1. ReF6 [R-3], at 1 GPa: HSE06+D3(BJ) largest on-site spin moment 0.533 μ_B
2. MoTlOCl4 [C2], +2% strain applied along the [001] axis: TASK largest on-site spin moment 0.955 μ_B
3. Nb2RuIrO8 [Imm2], under biaxial strain of +0.5% in the (001) plane: r²SCAN largest on-site spin moment 0.726 μ_B, total energy per atom referenced to zero strain 0.564 meV atom⁻¹, mean in-plane stress σ_∥ (positive = tensile) 1.868 GPa
4. Co3Zn2Sn [P-3m1]: PBE largest on-site spin moment 0.000 μ_B
5. C10H14N4NiO10 [P-1], at 6 GPa: r2SCAN+rVV10 largest on-site spin moment 1.659 μ_B
6. tetragonal BiFeO3, +3% strain applied along the [100] axis: HSE06 largest on-site spin moment 4.086 μ_B; vs measured: unstrained BiFeO3 (R3c): ordered moment = 3.75 μB (for Fe)
7. TlAgMnSnBr6 [R3]: PBEsol largest on-site spin moment 4.330 μ_B, median energy of optical transitions 4.988 eV
8. CdFe2O4 [Imma]: MS1 largest on-site spin moment 3.999 μ_B
9. Tl3MnCl5 [I4/mcm]: PBEsol+SOC largest on-site spin moment 4.311 μ_B, maximum on-site orbital magnetic moment (absolute value) 0.004 μ_B
10. MnVSe3 [P21/m], +2.25% biaxial strain in the (001) plane, other dimensions held: r²SCAN largest on-site spin moment 3.865 μ_B
11. RbReO3Cl [P21/m]: HSE12 largest on-site spin moment 0.860 μ_B
12. CsTmS2 [R-3m], (0001)-plane biaxial strain: +2%, cell clamped out of plane: LDA (VWN) largest on-site spin moment 1.618 μ_B